HSE run on rhombohedral Ba₂SrMnReO₈ in R3m, rhombohedral finished: magnetization M = 0.31 μ_B/atom
r²SCAN run on orthorhombic La₄O₄TeS in Cmmm, orthorhombic finished: E_f = -3.38 eV/atom
PET-OMat-S (machine-learned potential) run on tetragonal Li₂MgZnSb₂ in P4̄m2, tetragonal finished: lowest zone-center optical phonon frequency (negative if imaginary) = 57.64 1/cm
MACE-MPA-0 (machine-learned potential) run on cubic Sc₃SiC in Pm3̄m, cubic finished: lowest zone-center optical phonon frequency (negative if imaginary) = 136.6 1/cm
GFN1-xTB (tight binding) run on rhombohedral Ge₂Sn₃ in R3m, rhombohedral, +4.5% biaxial strain in the (0001) plane finished: E_strained − E_unstrained = 36.86 meV atom⁻¹, average of the two in-plane principal stresses (tension taken as positive) = 4.415 GPa
r²SCAN run on KCuF2 in I-42d (remark: without LO-TO splitting) finished: highest Γ-point phonon frequency = 369 1/cm
LDA run on MgScPtZn in F-43m finished: mean atomic volume = 16.2 Å3/atom
r²SCAN run on cubic MgZn₃Te₄ in P4̄3m, cubic finished: E_f = -0.67 eV/atom